{"compound": "vertical MoO3/CdI2 heterostructure of monolayers", "method": "r2SCAN+rVV10 with HSE06 band edges", "remark": "unreliable, as it has next to no gap", "CBO (top layer relative to the bottom layer) [eV]": -2.63}
{"compound": "InOCl on PtO2", "method": "r2SCAN+rVV10 with HSE06 band edges", "CBO (top layer relative to the bottom layer) [eV]": 0.351}
{"compound": "vertical SnS/MoS2 heterostructure of monolayers", "method": "r2SCAN+rVV10 with HSE06 band edges", "CBO (top layer relative to the bottom layer) [eV]": 1.04}
{"compound": "vertical W0.25Mo0.75Se2/HfNI heterostructure of monolayers", "method": "r2SCAN+rVV10 with HSE06 band edges", "CBO (top layer relative to the bottom layer) [eV]": 0.127}
{"compound": "vertical PdSe2/ZrSeS heterostructure of monolayers", "method": "r2SCAN+rVV10 with HSE06 band edges", "CBO (top layer relative to the bottom layer) [eV]": 1.08}
{"compound": "vertical CaFI/SnS heterostructure of monolayers", "method": "r2SCAN+rVV10 with HSE06 band edges", "CBO (top layer relative to the bottom layer) [eV]": 1.07}
{"compound": "vertical WTeSe/HfSeS heterostructure of monolayers", "method": "r2SCAN+rVV10 with HSE06 band edges", "CBO (top layer relative to the bottom layer) [eV]": 0.794}
{"compound": "vertical YOBr/ZrNBr heterostructure of monolayers", "method": "r2SCAN+rVV10 with HSE06 band edges", "CBO (top layer relative to the bottom layer) [eV]": 2.32}
{"compound": "vertical MgCl2/SnSe2 heterostructure of monolayers", "method": "r2SCAN+rVV10 with HSE06 band edges", "CBO (top layer relative to the bottom layer) [eV]": 3.29}
{"compound": "vertical SrFI/PtSe2 heterostructure of monolayers", "method": "r2SCAN+rVV10 with HSE06 band edges", "CBO (top layer relative to the bottom layer) [eV]": 2.27}
{"compound": "vertical WSeTe/PtTeS heterostructure of monolayers", "method": "r2SCAN+rVV10 with HSE06 band edges", "remark": "unreliable, as it has next to no gap", "CBO (top layer relative to the bottom layer) [eV]": 1.57}
{"compound": "MgPSe3 on MgAl2S4", "method": "r2SCAN+rVV10 with HSE06 band edges", "CBO (top layer relative to the bottom layer) [eV]": -0.614}
{"compound": "Sb2Te3 on InSe", "method": "r2SCAN+rVV10 with HSE06 band edges", "CBO (top layer relative to the bottom layer) [eV]": -0.462}
{"compound": "vertical ZrNI/ZrNCl heterostructure of monolayers", "method": "r2SCAN+rVV10 with HSE06 band edges", "CBO (top layer relative to the bottom layer) [eV]": 0.346}
{"compound": "vertical ZrS2/MoTeS heterostructure of monolayers", "method": "r2SCAN+rVV10 with HSE06 band edges", "CBO (top layer relative to the bottom layer) [eV]": -0.244}
{"compound": "MgBr2 on arsenene", "method": "r2SCAN+rVV10 with HSE06 band edges", "CBO (top layer relative to the bottom layer) [eV]": 1.37}